Computed values

## unsupported (011) thin film of polar orthorhombic HfO2 (space group Pmn21) with a thickness of 5 metal-atom layers, indexed on a 3.4 × 5.1 × 3.8 Å cell, at -1.5% biaxial strain, bare, faces named by its polarization as cut
PBEsol on r2SCAN+rVV10 geometries results
remark: not checked against measurements
energy of the equally strained crystal that it was cut from relative to the bulk monoclinic (P21/c) phase without strain: 132.4 meV per cation